Relaxed structures from a DFT study of randomly placed Mo atoms on Rh sites in Rh (Fm-3m); 12.0 per 100 lattice sites

They can include metastable forms, forms that only their symmetry keeps from distorting, and reference structures, such as a clean host or a free molecule. Many lattices were held, and may come from another functional. Learned potentials proposed many of the starting structures, and made any amorphous part.

A periodic cell (25 Mo and 183 Rh atoms), relaxed in PBEsol with the lattice free:
208
Lattice="3.7948 -9.4806 9.4822 3.7941 -7.584 -11.3779 13.2729 5.6847 -0.0001" pbc="T T T"
Rh 5.695 -7.58 -9.479
Mo 7.626 -5.758 -9.486
Rh 11.384 -5.66 -9.482
Rh 9.539 -3.783 -9.499
Rh 13.231 -3.78 -9.483
Rh 17.024 -3.805 -9.475
Rh 15.14 -1.928 -9.539
Mo 5.703 -9.469 -7.645
Rh 9.467 -9.484 -7.563
Rh 3.797 -7.591 -7.579
Rh 7.562 -7.602 -7.569
Rh 11.376 -7.609 -7.589
Rh 5.705 -5.685 -7.597
Rh 9.498 -5.672 -7.608
Rh 13.272 -5.669 -7.582
Rh 17.092 -5.687 -7.571
Rh 7.569 -3.813 -7.602
Rh 15.186 -3.803 -7.558
Rh 13.25 -1.911 -7.608
Rh 15.164 0.045 -7.592
Mo 11.373 -3.852 -7.535
Mo 5.704 -11.418 -5.659
Rh 9.483 -11.379 -5.683
Rh 7.529 -9.497 -5.682
Rh 11.374 -9.467 -5.707
Rh 9.498 -7.584 -5.705
Rh 13.26 -7.575 -5.685
Rh 17.053 -7.559 -5.679
Rh 3.79 -5.695 -5.682
Rh 7.579 -5.692 -5.71
Rh 11.378 -5.69 -5.7
Rh 15.158 -5.711 -5.697
Rh 5.681 -3.817 -5.696
Rh 9.515 -3.794 -5.714
Rh 13.313 -3.805 -5.722
Rh 17.09 -3.797 -5.708
Rh 7.584 -1.889 -5.675
Rh 11.38 -1.918 -5.703
Rh 15.174 -1.867 -5.705
Rh 13.3 0.009 -5.716
Mo 5.684 -7.599 -5.647
Rh 9.486 -13.27 -3.787
Rh 7.585 -11.369 -3.781
Rh 11.372 -11.358 -3.813
Rh 15.172 -11.398 -3.799
Rh 5.679 -9.474 -3.808
Rh 9.493 -9.476 -3.79
Rh 13.282 -9.486 -3.799
Rh 17.065 -9.486 -3.786
Rh 3.792 -7.574 -3.794
Rh 7.604 -7.584 -3.817
Rh 11.38 -7.597 -3.768
Rh 15.171 -7.565 -3.801
Rh 18.95 -7.587 -3.802
Mo 5.692 -5.703 -3.816
Rh 9.485 -5.683 -3.798
Rh 13.282 -5.69 -3.778
Rh 17.063 -5.699 -3.801
Rh 3.82 -3.789 -3.816
Rh 7.568 -3.785 -3.758
Rh 11.377 -3.781 -3.793
Rh 15.168 -3.813 -3.758
Rh 5.687 -1.895 -3.793
Rh 9.502 -1.89 -3.77
Rh 13.284 -1.909 -3.828
Rh 7.6 -0.015 -3.82
Rh 11.386 -0.013 -3.8
Rh 15.164 0.001 -3.805
Rh 13.304 1.872 -3.801
Mo 9.522 0.037 -1.951
Rh 9.49 -15.13 -1.851
Rh 7.578 -13.264 -1.89
Mo 15.161 -13.34 -1.941
Rh 5.699 -11.362 -1.882
Rh 9.524 -11.363 -1.89
Rh 13.292 -11.368 -1.862
Rh 17.034 -11.393 -1.897
Rh 20.842 -11.368 -1.88
Mo 7.592 -9.464 -1.897
Rh 11.362 -9.478 -1.884
Rh 15.17 -9.457 -1.877
Mo 18.99 -9.5 -1.872
Rh 5.686 -7.572 -1.897
Rh 9.492 -7.618 -1.884
Rh 13.294 -7.594 -1.899
Rh 17.058 -7.578 -1.89
Rh 3.789 -5.677 -1.909
Rh 7.578 -5.673 -1.897
Rh 11.383 -5.671 -1.899
Mo 15.134 -5.669 -1.885
Mo 9.517 -3.871 -1.936
Rh 1.893 -3.796 -1.892
Mo 5.685 -3.797 -1.864
Rh 13.29 -3.81 -1.899
Rh 17.055 -3.802 -1.892
Rh 3.794 -1.938 -1.912
Rh 11.326 -1.878 -1.897
Rh 15.158 -1.93 -1.858
Mo 7.534 -1.832 -1.917
Rh 5.673 0.003 -1.885
Rh 13.311 0.006 -1.885
Rh 11.37 1.89 -1.883
Rh 13.281 3.802 -1.883
Rh 11.356 -13.294 -1.844
Rh 7.582 -15.158 0.006
Mo 9.471 -13.196 -0.013
Rh 7.6 -11.383 -0.014
Rh 11.384 -11.384 0.007
Mo 15.181 -11.262 -0.006
Rh 5.678 -9.463 -0.016
Rh 9.453 -9.478 -0.01
Rh 13.286 -9.471 0.008
Rh 17.089 -9.48 -0.023
Mo 3.798 -7.57 0.018
Rh 7.583 -7.584 -0.012
Rh 11.368 -7.564 0.013
Rh 15.155 -7.565 -0.023
Rh 18.984 -7.577 -0.018
Rh 5.672 -5.69 -0.005
Rh 9.491 -5.675 0.004
Rh 13.285 -5.701 -0.018
Rh 17.065 -5.699 -0.004
Rh 3.796 -3.791 0.002
Rh 7.638 -3.764 -0.048
Rh 11.36 -3.783 -0.008
Rh 15.173 -3.798 0.015
Rh 1.917 -1.907 -0.004
Rh 5.713 -1.933 -0.016
Rh 13.272 -1.903 0.003
Rh 7.595 -0.078 -0.011
Rh 3.784 -0.003 0.019
Rh 11.372 -0.03 -0.012
Rh 15.175 -0.05 0.002
Rh 5.673 1.914 -0.007
Rh 9.487 1.896 0.026
Rh 13.269 1.924 0.016
Mo 11.398 3.775 -0.013
Mo 9.518 -1.908 0.117
Rh 7.587 -13.287 1.919
Rh 5.707 -11.363 1.93
Rh 9.488 -11.39 1.873
Rh 13.291 -11.396 1.89
Rh 7.6 -9.477 1.882
Rh 11.398 -9.48 1.915
Rh 15.168 -9.502 1.924
Rh 5.661 -7.601 1.881
Rh 9.479 -7.595 1.91
Rh 13.291 -7.604 1.897
Rh 17.085 -7.583 1.894
Rh 3.793 -5.68 1.877
Rh 7.574 -5.687 1.902
Rh 11.36 -5.683 1.914
Rh 15.189 -5.7 1.885
Rh 1.875 -3.782 1.928
Rh 5.684 -3.79 1.902
Rh 9.485 -3.783 1.888
Rh 13.273 -3.804 1.895
Rh 17.066 -3.787 1.885
Rh 3.781 -1.908 1.926
Rh 7.599 -1.916 1.889
Rh 11.402 -1.885 1.882
Rh 15.182 -1.9 1.897
Rh 5.68 0.008 1.903
Rh 9.483 -0.011 1.891
Rh 13.291 0.011 1.899
Rh 11.365 1.888 1.889
Rh 7.57 -11.386 3.774
Rh 5.68 -9.485 3.792
Mo 13.279 -9.47 3.759
Rh 9.484 -9.437 3.788
Rh 3.799 -7.589 3.805
Rh 7.6 -7.587 3.805
Rh 11.385 -7.55 3.789
Rh 15.158 -7.586 3.81
Mo 18.909 -7.569 3.774
Rh 5.7 -5.701 3.783
Rh 9.482 -5.699 3.837
Rh 13.275 -5.663 3.796
Rh 17.082 -5.698 3.811
Rh 3.763 -3.768 3.832
Rh 7.575 -3.801 3.782
Rh 11.391 -3.812 3.817
Rh 15.158 -3.772 3.81
Rh 9.478 -1.906 3.793
Rh 13.275 -1.905 3.841
Rh 11.387 -0.054 3.808
Rh 15.169 0.006 3.809
Rh 5.679 -11.37 5.68
Rh 7.592 -9.48 5.698
Rh 5.703 -7.622 5.682
Mo 9.428 -7.607 5.679
Rh 13.264 -7.618 5.678
Rh 3.81 -5.675 5.681
Rh 7.594 -5.688 5.683
Mo 11.358 -5.702 5.696
Rh 15.189 -5.68 5.666
Rh 9.486 -3.81 5.689
Mo 13.311 -3.775 5.697
Mo 17.068 -3.795 5.688
Rh 11.365 -1.94 5.666
Rh 15.175 -1.911 5.691
Rh 5.664 -9.465 7.593
Rh 3.785 -7.579 7.577
Rh 7.57 -7.567 7.587
Rh 11.392 -7.592 7.572
Rh 9.491 -5.677 7.57
Rh 13.279 -5.691 7.608
Rh 15.188 -3.802 7.579

A periodic cell (25 Mo and 183 Rh atoms), relaxed in PBEsol with the lattice free:
208
Lattice="3.7931 -7.5821 -11.3746 -11.3833 3.7947 -7.5868 7.5863 11.3764 -3.7935" pbc="T T T"
Rh -1.903 3.805 -20.862
Rh -0.02 5.747 -20.901
Rh -5.697 -1.91 -18.967
Rh -3.791 0.029 -18.961
Rh -1.91 1.906 -18.964
Rh -3.793 3.796 -18.996
Rh -1.877 5.679 -18.97
Rh 1.904 5.7 -18.953
Rh -0.018 7.591 -18.959
Rh 0.005 3.777 -18.949
Rh -5.693 -3.792 -17.096
Rh -7.598 -1.941 -17.065
Rh -3.84 -1.889 -17.113
Rh -5.679 0.013 -17.075
Rh -1.893 0.009 -17.057
Mo -0.071 1.904 -17.127
Rh 3.768 1.908 -17.066
Rh 5.668 3.847 -17.064
Rh -3.806 5.706 -17.063
Rh 0.002 5.682 -17.072
Rh -1.911 7.585 -17.083
Rh 1.916 7.58 -17.059
Rh -0.021 9.494 -17.063
Rh -3.786 1.901 -17.044
Rh -1.881 3.777 -17.041
Rh 1.863 3.754 -17.049
Mo 3.78 5.691 -17.047
Rh -1.912 -5.669 -15.18
Rh -5.691 -1.902 -15.167
Rh -1.901 -1.893 -15.158
Rh 1.873 -1.889 -15.163
Rh -7.566 0.002 -15.182
Rh -3.794 -0.014 -15.153
Rh 0.025 0.029 -15.21
Rh 3.781 0.022 -15.171
Rh -5.705 1.916 -15.164
Rh -1.889 1.901 -15.185
Rh 5.683 1.883 -15.185
Rh -3.797 3.797 -15.164
Rh 3.799 3.794 -15.183
Rh 7.597 3.793 -15.167
Rh -5.689 5.666 -15.163
Rh -1.901 5.684 -15.173
Rh 1.885 5.704 -15.207
Rh 5.708 5.711 -15.173
Rh -3.797 7.612 -15.168
Rh 0.015 7.572 -15.166
Rh 3.792 7.596 -15.189
Rh -1.898 9.485 -15.16
Rh 1.898 9.463 -15.155
Rh -3.783 -3.789 -15.142
Rh -0.011 -3.778 -15.132
Mo 1.947 1.912 -15.102
Mo -0.054 3.877 -15.114
Rh -0.009 -5.704 -13.257
Rh -1.892 -3.799 -13.28
Rh 1.888 -3.769 -13.277
Rh -3.797 -1.899 -13.293
Mo 3.8 -1.905 -13.271
Rh -5.705 0.007 -13.283
Rh -1.897 0.004 -13.274
Rh 1.883 -0.012 -13.27
Rh -7.605 1.909 -13.297
Rh -3.838 1.909 -13.275
Rh 0.014 1.896 -13.339
Rh 7.605 1.905 -13.284
Rh -5.704 3.796 -13.278
Rh -1.923 3.766 -13.275
Rh 1.896 3.778 -13.298
Rh 5.71 3.794 -13.264
Rh -3.811 5.716 -13.305
Rh -0.012 5.704 -13.265
Rh 3.815 5.699 -13.301
Rh -5.698 7.596 -13.283
Rh -1.905 7.575 -13.285
Mo 1.902 7.583 -13.267
Rh 5.692 7.605 -13.256
Rh -3.79 9.515 -13.28
Rh -0.013 9.452 -13.287
Rh 3.757 9.452 -13.254
Rh -1.914 11.4 -13.273
Mo 0.007 -1.889 -13.246
Rh 5.658 -0.03 -13.237
Rh 3.799 1.898 -13.236
Mo 9.44 3.801 -13.22
Rh 7.592 5.695 -13.215
Rh -0.017 -3.756 -11.39
Rh 3.798 -3.788 -11.416
Rh -1.905 -1.881 -11.402
Rh 1.897 -1.919 -11.388
Rh 5.695 -1.906 -11.373
Rh -7.576 -0.026 -11.358
Rh -3.797 0.003 -11.372
Rh -0.008 0.034 -11.393
Rh 3.783 -0.013 -11.366
Rh -9.488 1.895 -11.371
Rh -5.686 1.888 -11.371
Mo 1.924 1.894 -11.423
Rh 5.71 1.886 -11.356
Rh -7.579 3.822 -11.393
Rh -3.806 3.785 -11.353
Rh 0.009 3.766 -11.372
Rh 3.815 3.813 -11.377
Rh 7.589 3.772 -11.386
Rh -5.689 5.697 -11.379
Rh -1.918 5.694 -11.374
Mo 5.668 5.651 -11.398
Rh 9.491 5.701 -11.382
Rh -3.798 7.575 -11.364
Rh 3.759 7.579 -11.394
Mo 7.593 7.626 -11.371
Rh -5.673 9.503 -11.384
Rh -1.9 9.494 -11.372
Rh 1.866 9.471 -11.404
Rh -3.822 11.381 -11.387
Rh 0.029 11.358 -11.369
Rh -1.883 13.269 -11.358
Rh 1.908 -5.707 -11.348
Rh -1.923 1.896 -11.349
Rh 1.904 5.703 -11.337
Rh 0.018 7.586 -11.336
Rh 1.895 -3.792 -9.478
Rh -0.005 -1.914 -9.456
Rh 3.827 -1.902 -9.457
Rh -5.676 0.031 -9.501
Rh -1.896 0.015 -9.477
Rh 1.901 0.015 -9.493
Rh 5.687 0.001 -9.471
Rh -7.602 1.911 -9.494
Mo -3.809 1.87 -9.489
Mo -0.034 1.86 -9.486
Rh 3.794 1.898 -9.471
Rh -9.469 3.796 -9.474
Rh -5.697 3.795 -9.477
Rh -1.857 3.788 -9.504
Rh 1.856 3.76 -9.46
Rh 5.689 3.785 -9.488
Rh -7.583 5.686 -9.476
Rh -3.817 5.715 -9.5
Mo -0.043 5.673 -9.538
Rh 3.818 5.707 -9.466
Rh 7.574 5.702 -9.501
Rh -5.71 7.572 -9.478
Rh -1.917 7.577 -9.471
Mo 1.942 7.616 -9.508
Rh 5.715 7.585 -9.47
Rh -3.806 9.505 -9.483
Rh 0.011 9.452 -9.499
Rh 3.793 9.464 -9.478
Rh -1.875 11.391 -9.47
Rh 1.892 11.405 -9.461
Rh -0.02 13.282 -9.468
Rh -1.889 -1.892 -7.577
Rh 1.918 -1.921 -7.605
Rh -3.813 0.023 -7.57
Rh 0 0.013 -7.61
Mo 3.828 -0.004 -7.585
Rh -5.685 1.893 -7.586
Rh -1.923 1.915 -7.631
Rh 1.875 1.895 -7.591
Mo -11.337 3.8 -7.611
Mo -7.586 3.793 -7.584
Rh -3.807 3.775 -7.594
Rh 3.778 3.782 -7.597
Rh -5.693 5.678 -7.566
Rh -1.887 5.675 -7.587
Rh 1.866 5.702 -7.607
Rh 5.702 5.724 -7.566
Mo 7.653 7.549 -7.643
Rh -3.786 7.616 -7.552
Rh 0.017 7.588 -7.618
Rh 3.826 7.605 -7.562
Rh -1.904 9.47 -7.557
Rh 1.91 9.47 -7.603
Mo 5.638 9.554 -7.606
Rh -0.004 11.369 -7.564
Rh 3.777 11.39 -7.602
Mo -0.01 3.81 -7.5
Rh 1.887 -3.781 -5.68
Rh -1.882 0.018 -5.688
Rh 1.898 0.005 -5.684
Mo -3.799 1.889 -5.71
Rh 0.014 1.892 -5.68
Rh 3.812 1.895 -5.677
Rh 1.907 3.747 -5.681
Rh -5.712 3.781 -5.696
Rh -1.928 3.79 -5.693
Rh -3.817 5.715 -5.679
Rh 0.033 5.707 -5.706
Rh 3.822 5.679 -5.714
Mo -1.866 7.506 -5.72
Rh 1.906 7.593 -5.691
Rh 7.564 9.444 -5.718
Rh 3.835 9.458 -5.679
Rh 5.698 11.377 -5.696
Rh 0.014 -1.924 -5.638
Mo 5.66 7.545 -5.619
Rh -0.018 0.011 -3.767
Rh -1.912 1.906 -3.799
Mo 1.916 1.915 -3.81
Rh 0.003 3.812 -3.81
Rh 3.795 3.801 -3.773
Rh 1.895 5.684 -3.79
Rh 3.778 7.58 -3.806
Rh 5.704 9.516 -3.787
Rh 0.032 1.884 -1.891
Rh 1.891 3.791 -1.912
Rh 3.779 5.687 -1.915

A periodic cell (25 Mo and 183 Rh atoms), relaxed in PBEsol with the lattice free:
208
Lattice="0.0014 7.5837 11.3697 0.0031 -11.3761 7.5801 15.1771 -0.0021 0.0031" pbc="T T T"
Rh 3.795 -0.015 0.021
Rh 7.576 -0.004 0.009
Rh 3.812 -1.897 1.877
Mo 11.405 -1.853 1.877
Rh 15.165 -1.877 1.908
Mo 7.549 -1.847 1.9
Rh 1.89 -0.014 1.909
Rh 5.726 -0.027 1.907
Rh 9.493 -0.021 1.892
Rh 13.245 -0.022 1.914
Mo 0.026 -3.766 3.727
Rh 9.476 -1.888 3.737
Rh 5.685 -5.686 3.788
Rh 9.481 -5.664 3.821
Rh 3.788 -3.794 3.771
Rh 7.623 -3.757 3.763
Rh 11.396 -3.787 3.758
Rh 1.881 -1.926 3.783
Rh 5.7 -1.898 3.803
Rh 13.3 -1.903 3.824
Rh 0.011 -0.017 3.804
Rh 3.81 0.002 3.777
Rh 7.581 0.014 3.764
Rh 11.366 -0.007 3.789
Rh 1.897 1.89 3.784
Rh 5.719 1.904 3.787
Rh 9.481 1.898 3.798
Rh 13.253 1.883 3.789
Rh 1.861 -7.586 5.669
Rh 5.719 -7.574 5.665
Rh 9.496 -7.606 5.696
Rh 13.273 -7.564 5.698
Mo 0.043 -5.656 5.7
Rh 3.8 -5.717 5.665
Rh 7.581 -5.685 5.698
Rh 11.39 -5.704 5.674
Rh 1.88 -3.761 5.679
Rh 5.667 -3.79 5.697
Rh 9.493 -3.793 5.699
Rh 13.315 -3.825 5.685
Rh 3.799 -1.884 5.693
Rh 7.595 -1.901 5.69
Rh 11.381 -1.867 5.701
Mo 15.164 -1.878 5.735
Rh 1.903 -0.021 5.689
Rh 5.692 -0.007 5.696
Rh 9.491 0.015 5.7
Rh 13.272 -0.001 5.689
Rh 0.009 1.89 5.673
Rh 3.799 1.925 5.704
Rh 7.585 1.895 5.714
Rh 11.358 1.903 5.714
Rh 1.883 3.763 5.708
Rh 5.695 3.797 5.701
Rh 9.488 3.804 5.706
Rh 13.272 3.786 5.699
Mo 7.569 -3.757 7.503
Rh 1.908 -9.457 7.571
Rh 5.693 -9.476 7.574
Rh 9.488 -9.482 7.587
Rh 13.28 -9.505 7.593
Rh 3.794 -7.58 7.594
Rh 7.589 -7.585 7.632
Rh 11.392 -7.576 7.607
Mo 15.106 -7.639 7.568
Rh 1.88 -5.713 7.582
Rh 5.735 -5.681 7.602
Rh 9.452 -5.694 7.599
Rh 13.281 -5.694 7.556
Rh 0.014 -3.804 7.56
Rh 3.814 -3.762 7.631
Rh 11.361 -3.8 7.592
Rh 1.916 -1.88 7.557
Rh 5.687 -1.914 7.575
Rh 9.479 -1.902 7.561
Rh 13.274 -1.904 7.576
Rh 0.004 0.02 7.592
Rh 3.785 0.017 7.587
Rh 7.6 -0.017 7.583
Mo 11.399 0.039 7.577
Mo 1.895 1.85 7.551
Rh 5.688 1.9 7.58
Rh 9.491 1.895 7.578
Rh 13.28 1.907 7.575
Rh 0.035 3.75 7.59
Mo 3.858 3.836 7.568
Rh 7.568 3.79 7.587
Rh 11.381 3.798 7.588
Rh 9.494 -0.031 9.449
Rh 3.785 1.911 9.441
Rh 1.904 3.782 9.43
Rh 3.796 -9.46 9.48
Rh 7.559 -9.467 9.469
Rh 11.41 -9.488 9.478
Rh 0.037 -9.447 9.465
Mo 1.952 -7.614 9.481
Mo 5.647 -7.643 9.468
Rh 9.494 -7.565 9.475
Rh 13.285 -7.592 9.465
Rh 0.009 -5.743 9.494
Rh 3.789 -5.696 9.49
Mo 7.65 -5.702 9.512
Mo 11.369 -5.696 9.494
Rh 1.875 -3.792 9.468
Rh 5.743 -3.781 9.479
Rh 9.461 -3.814 9.48
Rh 13.27 -3.781 9.481
Mo 3.822 -1.909 9.509
Rh 7.59 -1.886 9.479
Rh 11.366 -1.92 9.508
Rh 15.177 -1.881 9.501
Rh 1.9 0.019 9.478
Rh 5.695 -0.004 9.462
Rh 13.276 -0.002 9.459
Rh 7.596 1.895 9.47
Rh 11.388 1.88 9.462
Mo 15.123 1.934 9.548
Rh 5.683 3.775 9.463
Rh 9.484 3.79 9.479
Rh 13.292 3.774 9.468
Rh 0.032 5.698 9.451
Rh 3.783 5.708 9.451
Rh 7.58 5.684 9.468
Rh 11.372 5.699 9.463
Rh 7.601 -7.582 11.339
Rh 11.369 -7.576 11.35
Rh 5.7 -5.709 11.331
Rh 3.804 -3.793 11.347
Mo 13.253 -1.898 11.35
Rh 9.466 1.917 11.346
Rh 3.819 3.799 11.334
Rh 0.023 -7.574 11.364
Rh 3.778 -7.573 11.366
Rh 9.488 -5.702 11.363
Rh 13.283 -5.719 11.358
Mo 1.902 -5.631 11.401
Rh 7.576 -3.782 11.373
Rh 11.394 -3.801 11.4
Rh 15.178 -3.779 11.366
Rh 1.907 -1.912 11.39
Rh 5.694 -1.874 11.36
Mo 9.491 -1.879 11.377
Rh 0.025 -0.018 11.373
Rh 3.792 -0.01 11.378
Rh 7.606 0.001 11.377
Rh 11.391 -0.024 11.355
Rh 1.928 1.921 11.356
Rh 5.689 1.905 11.385
Rh 13.293 1.91 11.368
Rh 7.617 3.807 11.414
Rh 11.358 3.803 11.415
Rh 15.175 3.794 11.37
Rh 1.903 5.707 11.373
Rh 5.709 5.681 11.363
Rh 9.484 5.682 11.431
Rh 13.273 5.699 11.356
Rh 11.359 7.556 11.372
Rh 13.25 -3.805 13.247
Mo 1.868 0.022 13.199
Rh 0.017 -5.681 13.256
Rh 3.787 -5.702 13.285
Rh 7.572 -5.687 13.273
Rh 11.404 -5.686 13.299
Rh 1.907 -3.801 13.257
Rh 5.715 -3.787 13.259
Rh 9.495 -3.793 13.267
Rh 3.782 -1.865 13.279
Rh 7.62 -1.886 13.283
Rh 11.388 -1.88 13.255
Rh 15.166 -1.928 13.291
Rh 5.67 -0.018 13.279
Rh 9.482 -0.013 13.252
Rh 13.305 -0.018 13.275
Rh 0.007 1.894 13.278
Rh 3.796 1.854 13.286
Rh 7.595 1.898 13.267
Rh 11.377 1.894 13.273
Mo 9.48 3.68 13.265
Rh 1.908 3.775 13.27
Rh 5.716 3.819 13.27
Rh 13.277 3.811 13.283
Rh 7.59 0.001 15.15
Mo 13.203 1.857 15.145
Rh 1.901 -5.68 15.154
Rh 5.7 -5.687 15.168
Rh 9.495 -5.689 15.174
Rh 13.257 -5.679 15.188
Rh 3.777 -3.786 15.164
Rh 7.619 -3.802 15.158
Mo 11.396 -3.798 15.178
Rh 15.172 -3.8 15.16
Rh 1.918 -1.865 15.172
Rh 5.67 -1.903 15.168
Rh 9.477 -1.922 15.167
Rh 13.291 -1.921 15.168
Rh 0.012 0.032 15.16
Mo 3.878 -0.013 15.208
Rh 11.381 -0.008 15.15
Rh 1.906 1.88 15.163
Rh 5.702 -3.805 17.045
Rh 9.495 -3.789 17.042
Rh 7.591 -1.897 17.03
Rh 11.373 -1.917 17.018
Mo 1.899 -3.823 17.059
Rh 13.271 -3.794 17.054
Rh 0.005 -1.903 17.053
Rh 3.813 -1.923 17.055
Rh 0.037 -3.777 18.933
